Computed values

[r2SCAN+U+rVV10] Cu4PtO5 (space group C2/m) (remark: the magnetic order is undecided): largest site-resolved magnetic moment = 0.78 μB, magnetisation μ_0M = 0.20 T, absolute DOS spin polarization at E_F = 90 %, energy change from FM to the most stable non-FM ordering = 3 meV per magnetic atom
[r2SCAN meta-GGA] RuY2NaO6 (space group P2_1/c): largest site-resolved magnetic moment = 1.59 μB, magnetisation μ_0M = 0.00 T, energy change from FM to the most stable non-FM ordering = -13 meV per magnetic atom
[r2SCAN meta-GGA] MnNiAs (space group P-62m): largest site-resolved magnetic moment = 3.79 μB, magnetisation μ_0M = 0.00 T, absolute DOS spin polarization at E_F = 0.00 %, energy change from FM to the most stable non-FM ordering = -24 meV per magnetic atom
[HSE06 hybrid DFT] AlMo2B3O9 (space group P-3c1): largest site-resolved magnetic moment = 1.76 μB, magnetisation μ_0M = 0.00 T, energy change from FM to the most stable non-FM ordering = -19 meV per magnetic atom